Task: estimate the rev-vdW-DF2 result for a (101) slab of PdAgSn4 [P4/mmm] (7.6 Å film) (remark: doubtful: it includes the strain energy of another functional's geometry).
Answer: surface energy γ 0.53 J m-2

Task: estimate the DFT-r2SCAN result for a two-dimensional (2D) nanosheet of YFeF6.
Answer: largest local spin magnetic moment μ_spin 4.183 Bohr magnetons

Task: estimate the DFT-r2SCAN result for B on the C site in antiperovskite Ni3ZnC (1 in 8).
Answer: unit-cell edge length a 3.737 angstrom, doped-site bond distance d_avg, averaged over the 6 nearest neighbours 1.896 angstrom and relative change in volume per atom 0.430 %

Q: What does DFT-PBEsol give for La on the Ba site in tetragonal BaFe2As2 (1 in 5)?
A: The electronic density of states near the Fermi level (within about 0.4 eV) is 0.812 states/eV per atom.

Q: What does DFT-PBEsol give for ordered Cd0.2Zn0.8Se0.6Te0.4 [Imm2]?
A: The softest optical mode frequency at q = 0 (negative if unstable) is 35.92 cm-1.

Task: estimate the DFT-HSE06 result for Sn2Ge3Si [Cm].
Answer: computed bandgap energy 0.45 eV

Q: What does rev-vdW-DF2 give for Cd substituting for Mg (next to 4 Mg and 12 Zn) in Mg3TiZn8 [P3m1] (1 in 9)?
A: The electronic density of states near the Fermi level (within about 0.4 eV) is 0.518 states/eV per atom.

Q: What does DFT-PBEsol give for Al7P4SbAs2 [P1]?
A: The ε(0) is 11.5.

Q: What does v2-sregTM give for a (110) slab of Pu [Fddd] (10.3 Å film)?
A: The electronic density of states near the Fermi level (within about 0.2 eV) is 2.371 states/eV per atom.

Task: estimate the DFT-PBEsol result for a (010) slab of Pd2Cu3Ga8 [Cmmm] (18.4 Å film) (remark: doubtful).
Answer: electronic density of states near the Fermi level (within about 0.2 eV) 0.292 states/eV per atom

Q: What does DFT-r2SCAN give for vanadium on the Hf site (site 2 of 2) in Hf5NbN6 [R32] (1 in 20)?
A: The substitution energy is 2.07 eV.

Task: estimate the DFT-HSE06 result for Bi substituting for Se in Cu2ZnSnSe4 [I-42m] (1 in 16) (remark: doubtful: it includes the strain energy of another functional's geometry).
Answer: substitution energy 2.09 eV

Task: estimate the DFT-HSE06 result for Bi substituting for Te (next to 4 Ge and 2 Sn) in Sn3Ge3Se4Te2 [Cm] (1 in 6).
Answer: computed highest occupied to lowest unoccupied eigenvalue gap 0.000 eV

Task: estimate the DFT-r2SCAN result for La5Cu4Zn [P4/mmm].
Answer: atomic volume 24.7 Å³ per atom

Task: estimate the DFT-r2SCAN result for Fe5B2Ge [I4/mcm].
Answer: net magnetic moment μ 1.45 μB/atom

Task: estimate the DFT-HSE06 result for ordered In0.5Al0.5P0.5Sb0.5 [P222_1].
Answer: computed width of the largest electronic gap close to EF 0.939 eV and computed highest occupied to lowest unoccupied eigenvalue gap 0.939 eV

Q: What does DFT-r2SCAN give for Ir on the Ni site in Cu3Au-type Ni3Sn (4.17% Ir)?
A: The unit-cell edge length a is 3.703 angstrom, the doped-site bond distance d_avg, averaged over the 12 nearest neighbours is 2.655 angstrom and the relative change in volume per atom is 1.252 %.

Q: What does DFT-HSE06 give for Nb on the Ti site in TiPd2Zn [I4/mmm] (1 in 8) (remark: doubtful: it includes the strain energy of another functional's geometry)?
A: The substitution energy is 1.41 eV.

Q: What does r2SCAN+D3(BJ) give for a neutral In vacancy (site 1 of 2) in ordered In0.5Ga0.5S0.75Te0.25 [P3m1] (32-atom cell) (remark: doubtful)?
A: The net spin magnetisation per cell is 0.999 Bohr magnetons.

Q: What does DFT-r2SCAN give for a (10-10) slab of PdNi5 [P-62m] (15.1 Å film)?
A: The net magnetic moment μ is 0.68 μB/atom.

Task: estimate the DFT-PBEsol result for a (10-10) slab of LaScPt2Ge2 [P-3m1] (15.1 Å film).
Answer: average nearest-neighbour interatomic distance 2.655 angstrom, vertical distance between the film's topmost and bottommost nuclei 13.94 angstrom and minimum atomic pair distance r_min 2.439 angstrom

Task: estimate the r2SCAN+rVV10 result for Cl on the Se site in chalcopyrite CuBSe2 (1 in 16) (remark: doubtful).
Answer: net spin magnetisation per cell 0.333 Bohr magnetons and largest local spin magnetic moment μ_spin 0.061 Bohr magnetons

Task: estimate the DFT-HSE06 result for SrNiSi [P2_13].
Answer: computed bandgap energy 0.00 eV

Q: What does DFT-PBEsol give for a (110) slab of Hf2Se3 [P2_1/m] (12.7 Å film)?
A: The electronic density of states near the Fermi level (within about 0.2 eV) is 0.438 states/eV per atom.